Calculated properties

## bare TiN(100) surface relative to an amorphous Si3N4 surface with NH2 and NH densities of 4.3 and 4.3 nm⁻², initial uptake of bis(ethylcyclopentadienyl)ruthenium after the inhibitor butyltrihydroxysilane (100 Pa; a layer with a one-molecule gap in each cell wherever it stays), precursor at 10 Pa
transition-state theory on optB88-vdW//r2SCAN+rVV10 (no better than guessing on published processes) results
remark: r2SCAN+rVV10 missed its lab check on sticking probabilities; first steps on ideal surfaces, not a film's selectivity; one patch of a glass that a learned potential made; the limits are for a further step that takes 1 s or no time; the slab has a lower form; this approach missed its lab check on selectivity; uptake on Si3N4 may be too high; uptake on TiN(100) may be too low
lower limit of the base-10 logarithm of the rate of uptake on TiN(100) relative to that on Si3N4 at 150 °C: -66.5
lower limit of the base-10 logarithm of the rate of uptake on TiN(100) relative to that on Si3N4 at 250 °C: -54.7
upper bound on log10(r_TiN(100)/r_Si3N4) at 150 °C: -52.0
upper bound on log10(r_TiN(100)/r_Si3N4) at 250 °C: -40.1